| Formula | Symmetry | System | Theory | Result |
|---|---|---|---|---|
| trigonal C₇Ta₈Zr₃ | P3̄m1 | - | DFT-PBEsol | volume per atom 13.3 A^3/atom |
| Sc2GaSi2 | P4/mbm | (110) surface | DFT-r2SCAN | surface formation energy 1.18 J/m^2 |
| trigonal Au₈Co₁₂IrNi₁₂ | P3̄ | - | DFT-r2SCAN | volume per atom 12.5 A^3/atom |
| HfZr3CN3 | Pm-3m | - | DFT-r2SCAN | net spin moment 0.00 μB/atom |